Q: What does LDA give for a two-dimensional crystal of ScIn2Se4 (space group R-3m, #166) (2-layer)?
A: The calculated Eg is 0.00 eV.